Calculations on Ca3SiF2 (Cmcm) with PBEsol (remark: doubtful) yield a direction-averaged optical dielectric constant of 9.865 and a long-wavelength index of refraction (isotropic average) of 3.141. Calculations on orthorhombic Au3SF2 (#71) (uniaxially strained by +0.8% along [100]) with rVV10 yield an atomic volume of 17.7 Å³/atom. Calculations on trigonal Zr2TaSiC4 (#156) with SCAN (remark: doubtful: it includes the strain energy of another functional's geometry) yield a formation energy per atom of -0.15 eV atom⁻¹. With PBEsol, we obtain for rhombohedral Zr2WTi3 (#166) an in-plane ρλ product of 11.46 10⁻¹⁶ Ω m², a c-axis resistivity–mean free path product of 10.34 10⁻¹⁶ Ω m², a Poisson's ratio (Hill) of 0.387, a longitudinal wave speed c_L in a polycrystal of 4.696 km/s, an aggregate shear-wave velocity V_S of 2.017 km/s and a Debye temperature derived from elastic moduli of 257.5 K. With rev-vdW-DF2, we obtain for AlB2-type TaB2 (P6/mmm) an electronic DOS in a window of about ±0.2 eV centered on the Fermi energy of 0.357 states/eV per atom and an average v_F of 8.478 10⁵ m/s. With PBEsol, we obtain for tetragonal LiY2AuO2Te2 (#115) (under uniaxial strain of +2.4% in the [100] direction, other dimensions fixed) (remark: without LO-TO splitting) a highest-frequency Γ mode without LO–TO splitting of 459 1/cm. Calculations on CdHgS2 (P3m1) (+1.2% biaxial strain in the (0001) plane) with Stillinger-Weber (force field) yield an atomic volume of 25.4 Å³/atom. Calculations on Rh2ZnGe (P4/mmm) with LDA yield a formation energy per atom of -0.50 eV atom⁻¹. With rev-vdW-DF2, we obtain for monoclinic Al2SSe2 (#12) a wavenumber of the lowest-lying optical phonon at the Brillouin zone centre (negative if imaginary) of 38.20 1/cm, an average lattice thermal conductivity at 300 K of 4.708 W/(m K) and a κ_l,avg (300 K, no isotope scattering) of 4.779 W/(m K). With LDA, we obtain for trigonal LiIrSe2 (#164) (with the lattice vectors of LiIrS2) (remark: doubtful) a direction-averaged optical dielectric constant of 20.98 and a long-wavelength index of refraction (isotropic average) of 4.580. With HSE06, we obtain for trigonal CaInCrF6 (#149) (with the lattice vectors of CaInVF6) a largest local magnetic moment (spin contribution) of 2.592 Bohr magnetons. Calculations on monoclinic InGa6P4Sb3 (#8) with MACE-MPA-0 (machine-learned potential) yield a bulk modulus K of 57 GPa. With PBEsol, we obtain for trigonal MgCd2S3 (#156) (+3.6% isotropic strain within the (0001) plane) an average electron effective mass of 0.15 m0. With HSE06+D3, we obtain for triclinic GaCl2I (#2) (2 GPa) an atomic volume of 28.8 Å³/atom. With HISS+SOC, we obtain for orthorhombic WRu3 (#25) an electronic DOS in a window of about ±0.2 eV centered on the Fermi energy of 0.620 states/eV per atom and an average v_F of 5.520 10⁵ m/s. Calculations on tetragonal Ta2W5 (#139) with PBEsol (remark: without LO-TO splitting) yield a highest-frequency Γ mode without LO–TO splitting of 213 1/cm.